PET-MAD-S 1.6 (machine-learned potential) run on SrZn2F6 (space group P-31m, No. 162), +1% strain applied along the [1-100] axis finished: total energy per atom referenced to zero strain = 0.265 meV/atom, uniaxial stress σ (positive in tension) = 0.604 GPa
HISS run on NiAs-type TiSe (space group P63/mmc, No. 194), biaxial ε_∥ = +2%, (11-20) plane (remark: doubtful: the reference from which the result counts may be unsound) finished: total energy per atom referenced to zero strain = 6.697 meV/atom
DFT (r2SCAN) run on Ga3AlNAs3 (space group Pm, No. 6), under biaxial strain of +1% in the (001) plane, other dimensions fixed finished: total energy per atom referenced to zero strain = 2.568 meV/atom, average in-plane normal stress (+ tensile, − compressive) = 2.091 GPa
rVV10 run on HfSe3 (space group P21/m, No. 11), [100]–[010] shear strain: +1.5% finished: total energy per atom referenced to zero strain = 0.457 meV/atom, shear component of the stress tensor = 0.392 GPa
PET-MAD-S 1.6 (machine-learned potential) run on Ba2Ta2O7 (space group Imma, No. 74), [001]–[010] shear strain: +3.6% finished: total energy per atom referenced to zero strain = 5.590 meV/atom, shear component of the stress tensor = 3.409 GPa
DFT-PBEsol run on rhombohedral perovskite KNbO3, biaxial ε_∥ = +2%, (11-20) plane finished: total energy per atom referenced to zero strain = 7.444 meV/atom, average in-plane normal stress (+ tensile, − compressive) = 4.429 GPa
r2SCAN+D4 run on 3R-CuAlO2, +0.8% strain applied along the [11-20] axis finished: total energy per atom referenced to zero strain = 0.570 meV/atom, uniaxial stress σ (positive in tension) = 2.311 GPa
DFT-PBEsol run on NaYAs2O7 (space group C2), +2% uniaxial strain along [100], other dimensions held finished: total energy per atom referenced to zero strain = 2.002 meV/atom, uniaxial stress σ (positive in tension) = 2.203 GPa